Simulation summary

| compound | space group | functional | result |
|---|---|---|---|
| Au4W | I4/m, #87 | HSE | lowest zone-centre optic mode frequency (negative when imaginary) 79.06 cm⁻¹ |
| S2Se2SnZr | Cm, #8 | PET-MAD-S 1.6 (machine-learned potential) | lowest zone-centre optic mode frequency (negative when imaginary) 42.27 cm⁻¹ |
| STe6Zn7 | R-3m, #166 | PET-OMAD-S (machine-learned potential) | lowest zone-centre optic mode frequency (negative when imaginary) -96.01 cm⁻¹ |
| CdNiPt4 | P4/mmm, #123 | r²SCAN | lowest zone-centre optic mode frequency (negative when imaginary) 57.42 cm⁻¹ |
| AgCuGa2O4 | P-6m2, #187 | MACE-MPA-0 (machine-learned potential) | lowest zone-centre optic mode frequency (negative when imaginary) 47.18 cm⁻¹ |
| CoNi2 | C2/m, #12 | PET-OMat-S (machine-learned potential) | lowest zone-centre optic mode frequency (negative when imaginary) 174.7 cm⁻¹ |
| N3ScW | R3c, #161 | GGA-PBEsol | lowest zone-centre optic mode frequency (negative when imaginary) 165.5 cm⁻¹; average ε_∞ 14.08; static refractive index n(0) averaged over directions 3.752 |
| BaAgAl2 | R-3m | HISS | lowest zone-centre optic mode frequency (negative when imaginary) 63.46 cm⁻¹ |
| As2CdCuLa | P3m1, #156 | HSE | lowest zone-centre optic mode frequency (negative when imaginary) 59.28 cm⁻¹ |
| WZn6 | Fm-3m, #225 | PET-OMAD-S (machine-learned potential) | lowest zone-centre optic mode frequency (negative when imaginary) 72.34 cm⁻¹ |
| Li2ZnSiTe4 | P1 | SevenNet-0 (machine-learned potential) | lowest zone-centre optic mode frequency (negative when imaginary) 23.87 cm⁻¹ |
| As3Br2NaO4 | Amm2, #38 | MACE-MPA-0 (machine-learned potential) | lowest zone-centre optic mode frequency (negative when imaginary) -136.5 cm⁻¹ |